* Rb3ScTeO6 (R-3c): r2SCAN average surface energy of the equilibrium crystal shape 0.49 J/m2, Wulff area ratio A_{hkl}/A_total for the dominant form 67 %, degree of flatness of the equilibrium particle shape 1, elongation of the crystal's equilibrium form 2.61, sphericity Ψ of the equilibrium particle shape 0.84, nanoparticle formation energy (size 5 nm) -1.998 eV per atom
* Bi3O4F (I23): PBEsol (remark: with most of the surface rearranged) average surface energy of the equilibrium crystal shape 0.48 J/m2, Wulff area ratio A_{hkl}/A_total for the dominant form 53 %, degree of flatness of the equilibrium particle shape 1, elongation of the crystal's equilibrium form 1, sphericity Ψ of the equilibrium particle shape 0.95, nanoparticle formation energy (size 5 nm) -1.397 eV per atom
* AuAsS2 (R-3): r2SCAN+rVV10 average surface energy of the equilibrium crystal shape 0.32 J/m2, Wulff area ratio A_{hkl}/A_total for the dominant form 29 %, degree of flatness of the equilibrium particle shape 1.04, elongation of the crystal's equilibrium form 1, sphericity Ψ of the equilibrium particle shape 0.96, nanoparticle formation energy (size 5 nm) 0.033 eV per atom
* Mn6Ga2Al5Sn (P4/nmm): r2SCAN average surface energy of the equilibrium crystal shape 0.62 J/m2, Wulff area ratio A_{hkl}/A_total for the dominant form 71 %, degree of flatness of the equilibrium particle shape 4.69, elongation of the crystal's equilibrium form 1, sphericity Ψ of the equilibrium particle shape 0.63, nanoparticle formation energy (size 5 nm) -0.124 eV per atom
* Li21Pd16H21 (Pmmm): r2SCAN average surface energy of the equilibrium crystal shape 0.28 J/m2, Wulff area ratio A_{hkl}/A_total for the dominant form 72 %, degree of flatness of the equilibrium particle shape 5.11, elongation of the crystal's equilibrium form 1.06, sphericity Ψ of the equilibrium particle shape 0.58, nanoparticle formation energy (size 5 nm) -0.358 eV per atom
* SrNiO3 (strontium nickelate) (Pnma): r2SCAN+U average surface energy of the equilibrium crystal shape 0.96 J/m2, Wulff area ratio A_{hkl}/A_total for the dominant form 49 %, degree of flatness of the equilibrium particle shape 1.08, elongation of the crystal's equilibrium form 2.49, sphericity Ψ of the equilibrium particle shape 0.83, nanoparticle formation energy (size 5 nm) -1.766 eV per atom
* Hg2Al2Te5 (C2): r2SCAN+rVV10 average surface energy of the equilibrium crystal shape 0.41 J/m2
* La4Y2O9 (C2/m): r2SCAN average surface energy of the equilibrium crystal shape 0.89 J/m2, Wulff area ratio A_{hkl}/A_total for the dominant form 25 %, degree of flatness of the equilibrium particle shape 1.13, elongation of the crystal's equilibrium form 1.18, sphericity Ψ of the equilibrium particle shape 0.89, nanoparticle formation energy (size 5 nm) -3.607 eV per atom
* InTaF6 (R-3): r2SCAN average surface energy of the equilibrium crystal shape 0.09 J/m2, degree of flatness of the equilibrium particle shape 1.11, elongation of the crystal's equilibrium form 1, sphericity Ψ of the equilibrium particle shape 0.94, nanoparticle formation energy (size 5 nm) -3.120 eV per atom
* LiVO3 (lithium metavanadate) (Pnma): r2SCAN (remark: with most of the surface rearranged) average surface energy of the equilibrium crystal shape 0.42 J/m2, Wulff area ratio A_{hkl}/A_total for the dominant form 55 %, degree of flatness of the equilibrium particle shape 1.26, nanoparticle formation energy (size 5 nm) -2.433 eV per atom
* GeV16S24 (P-1): r2SCAN average surface energy of the equilibrium crystal shape 0.31 J/m2, Wulff area ratio A_{hkl}/A_total for the dominant form 66 %, degree of flatness of the equilibrium particle shape 3.24, elongation of the crystal's equilibrium form 1.62, sphericity Ψ of the equilibrium particle shape 0.63, nanoparticle formation energy (size 5 nm) -1.128 eV per atom
* Ta2S (Pbcm): r2SCAN average surface energy of the equilibrium crystal shape 1.03 J/m2, Wulff area ratio A_{hkl}/A_total for the dominant form 46 %, degree of flatness of the equilibrium particle shape 1.47, elongation of the crystal's equilibrium form 1.61, sphericity Ψ of the equilibrium particle shape 0.79, nanoparticle formation energy (size 5 nm) -0.537 eV per atom
* B2 TaW: r2SCAN average surface energy of the equilibrium crystal shape 3.21 J/m2, degree of flatness of the equilibrium particle shape 1, elongation of the crystal's equilibrium form 1, sphericity Ψ of the equilibrium particle shape 0.95, nanoparticle formation energy (size 5 nm) 0.324 eV per atom
* Ba2Zr2Al7Bi (P-3m1): r2SCAN average surface energy of the equilibrium crystal shape 0.74 J/m2, Wulff area ratio A_{hkl}/A_total for the dominant form 38 %, degree of flatness of the equilibrium particle shape 1.85, elongation of the crystal's equilibrium form 1, sphericity Ψ of the equilibrium particle shape 0.88, nanoparticle formation energy (size 5 nm) -0.342 eV per atom
* KMgAl3TiSi2O12 (C2): r2SCAN average surface energy of the equilibrium crystal shape 0.66 J/m2, Wulff area ratio A_{hkl}/A_total for the dominant form 69 %
* Pt4Sn (P4/m): r2SCAN average surface energy of the equilibrium crystal shape 1.44 J/m2, degree of flatness of the equilibrium particle shape 1, elongation of the crystal's equilibrium form 1, sphericity Ψ of the equilibrium particle shape 0.93, nanoparticle formation energy (size 5 nm) -0.095 eV per atom
* Pa3C2As (P6_3/mmc): r2SCAN average surface energy of the equilibrium crystal shape 1.64 J/m2, Wulff area ratio A_{hkl}/A_total for the dominant form 44 %, degree of flatness of the equilibrium particle shape 1, elongation of the crystal's equilibrium form 1.08, sphericity Ψ of the equilibrium particle shape 0.96, nanoparticle formation energy (size 5 nm) -0.487 eV per atom
* La27As22Te7 (C2/m): r2SCAN+rVV10 average surface energy of the equilibrium crystal shape 0.53 J/m2, Wulff area ratio A_{hkl}/A_total for the dominant form 49 %, degree of flatness of the equilibrium particle shape 2.19, elongation of the crystal's equilibrium form 1.17, sphericity Ψ of the equilibrium particle shape 0.74, nanoparticle formation energy (size 5 nm) -1.650 eV per atom
* CsCo20As6 (P-3m1): r2SCAN average surface energy of the equilibrium crystal shape 0.92 J/m2, Wulff area ratio A_{hkl}/A_total for the dominant form 71 %, degree of flatness of the equilibrium particle shape 1, elongation of the crystal's equilibrium form 1.76, sphericity Ψ of the equilibrium particle shape 0.87, nanoparticle formation energy (size 5 nm) 0.080 eV per atom
* K2HgSnS4 (I-42m): r2SCAN+rVV10 average surface energy of the equilibrium crystal shape 0.40 J/m2, Wulff area ratio A_{hkl}/A_total for the dominant form 41 %, degree of flatness of the equilibrium particle shape 1, elongation of the crystal's equilibrium form 1.76, sphericity Ψ of the equilibrium particle shape 0.90, nanoparticle formation energy (size 5 nm) -0.817 eV per atom
* ThCu2In (Fm-3m), face: (1 0 0): r2SCAN average surface energy of the equilibrium crystal shape 1.30 J/m2, degree of flatness of the equilibrium particle shape 1, elongation of the crystal's equilibrium form 1, sphericity Ψ of the equilibrium particle shape 0.98, nanoparticle formation energy (size 5 nm) -0.074 eV per atom, area fraction of {100} facets in the Wulff shape 1 %
* alpha-sodium metavanadate: r2SCAN average surface energy of the equilibrium crystal shape 0.42 J/m2, Wulff area ratio A_{hkl}/A_total for the dominant form 59 %, degree of flatness of the equilibrium particle shape 1.06, elongation of the crystal's equilibrium form 1.78, sphericity Ψ of the equilibrium particle shape 0.85, nanoparticle formation energy (size 5 nm) -2.450 eV per atom
* NaAlSi (P4/nmm): r2SCAN+rVV10 average surface energy of the equilibrium crystal shape 0.58 J/m2, Wulff area ratio A_{hkl}/A_total for the dominant form 41 %, degree of flatness of the equilibrium particle shape 2.03, elongation of the crystal's equilibrium form 1, sphericity Ψ of the equilibrium particle shape 0.86, nanoparticle formation energy (size 5 nm) -0.038 eV per atom
* Be2BO2(BO3) (Ima2): r2SCAN average surface energy of the equilibrium crystal shape 1.21 J/m2, degree of flatness of the equilibrium particle shape 1.02, nanoparticle formation energy (size 5 nm) -2.673 eV per atom